DFT results

At the r2SCAN level, BiSnPd4Mg2 (space group R-3m) shows a distance between the nearest palladium and tin atoms of 2.71 Å, a distance between the nearest magnesium and palladium atoms of 2.74 Å and a distance between the nearest palladium and bismuth atoms of 2.88 Å.